Computed values

[r2SCAN+rVV10] tetragonal zinc indium gallium sulfide Zn₅In₄Ga₄S₁₇ (101) (space group #82): surface energy = 0.69 J/m²
[r2SCAN meta-GGA] NbRuSi2 (space group Immm): calculated band gap = 0.00 eV
[r2SCAN meta-GGA] orthorhombic intermetallic Y₂Pt₅Ga₄ (space group #58), He interstitial (remark: in a cell of 44 atoms): binding energy of one added He atom = -1.03 eV, volume that one added He atom takes up = 3.0 Å³
[DD-r2SCANH] rhombohedral SiS₂F₁₂ (space group #148): excess of the least direct gap over the band gap by DD-r2SCANH = 0.28 eV